Simulation summary

aluminum nitride, defect pair of Ga at the Al position and a vacancy on the Al sublattice, charge 0, spin 3/2, about Cs symmetry, nucleus: Al with 4 N at 1.86 to 1.89 Å, 1.86 Å from the atom with the most spin, mean of 2 alike, the lower in isotropic coupling's size of 2 such / DFT-HSE06 / aluminum-27 nuclear quadrupole coupling eQV_zz/h -2.74 MHz / asymmetry parameter η 0.62 / integrated spin magnetization in the atom's Voronoi volume -0.001 electrons / s-orbital spin population in the atom's PAW sphere -0.003 electrons / local p-channel spin population (PAW-sphere projection) -0.004 electrons / d-projected spin magnetization within the atom's PAW sphere 0.004 electrons
theta-aluminum oxide, defect pair of Mg at the Al position and Si at the Al position, charge +1, spin 1/2, on the Al site with 4 O at a mean 1.77 Å and the Al site with 6 O at a mean 1.93 Å, about C1 symmetry, nucleus: Al with 4 O at 1.73 to 1.83 Å, 1.83 Å from the atom with the most spin / DD-PBE0 on HSE06 geometries (remark: HSE06, which gave the structure, may spread the hole too far) / aluminum-27 nuclear quadrupole coupling eQV_zz/h 11.3 MHz / integrated spin magnetization in the atom's Voronoi volume -0.004 electrons